With r2SCAN+U, we obtain for MgMn₁₉O₂₀ in C2/m, monoclinic (remark: the magnetic order is undecided) a largest atomic magnetic moment of 4.28 μ_B, a magnetization of 0.40 T and an energy change from FM to the most stable non-FM ordering of -64 meV per magnetic atom.